Computed values

Crystal & Space group & System & Theory & Remark & Result & measured \\
\hline
Na2InRhSe4 & P2/m & - & HSE & - & computed band gap 1.16 eV & - \\
4H-Ag & P63/mmc & (10-11) surface, 9.0 Å film & HSE & doubtful & work function 4.25 eV & Ag (Fm-3m): work function = 4.52 eV \\
MgBeSi2P4 & I-4 & - & r²SCAN & - & hole mass (harmonic mean over directions) 0.405 m_e; shear modulus (Hill average) 52.12 GPa; Young's modulus (Hill average) 130.8 GPa; elastic constant C11 138.1 GPa; elastic constant C12 59.93 GPa; elastic constant C13 66.57 GPa & - \\
(001)-oriented HfIn$_{2}$O$_{5}$ surface & Cmcm, No. 63 & 10.7 Å thin film & HISS+SOC & - & ionization potential 7.46 eV & - \\
AuRh$_{2}$La$_{2}$ & Cmmm, No. 65 & neutral missing Au atom (v$_{Au}$), 25-atom simulation cell & r²SCAN+D3(BJ) & - & density of states within about 0.4 eV of the Fermi level 0.612 states/eV per atom & - \\
CuIr$_{2}$Ta & P4/mmm, No. 123 & Hf on the Ta site (Hf$_{Ta}$), 1/8 substitution & GGA-PBEsol & - & substitution energy -1.06 eV & - \\
NaYP2S6 & P-1 & neutral P vacancy (site 1 of 2), 40-atom cell, from the pure elements & MACE-MPA-0 (machine-learned potential) & - & formation energy 2.26 eV & - \\
CaCdPH & P63mc & (11-20) surface, 4.2 Å film & GGA-PBEsol & - & electron affinity 2.67 eV & - \\
CoSeBr & Pmmn, No. 59 & - & r²SCAN+rVV10 & - & density of states within about 0.4 eV of the Fermi level 0.286 states/eV per atom; spin polarisation near the Fermi level 17.49 %; largest spin moment on one atom 0.135 μB & - \\
SbInSeTe$_{2}$ & R3m, No. 160 & freestanding sheet, 1-layer & PBE0@PBE & - & computed band gap 1.72 eV & - \\
Co$_{5}$Fe & P$\bar{6}$2m, No. 189 & - & r²SCAN & doubtful: it includes the strain energy of another functional's geometry & formation energy 0.04 eV per atom & - \\
(010)-oriented ZnMgTe$_{2}$ surface & Pna2$_{1}$, No. 33 & 8.9 Å thin film & vdW-DF3-opt2 & doubtful: it includes the strain energy of another functional's geometry & surface energy 0.37 J/m² & - \\